Calculated properties

Within vdW-DF2, the (001) surface of TaNb11 (Immm) (14.8 Å film) is found to have a computed band gap of 0.0 eV.